Formula  Symmetry  Method  Cell volume per atom [Å3/atom]
ordered AlP0.6As0.4  Imm2, #44  PET-MAD-S 1.6+D3(BJ) (machine-learned potential)  21.1
β-KrF2  P42/mnm  r²SCAN+rVV10  19.2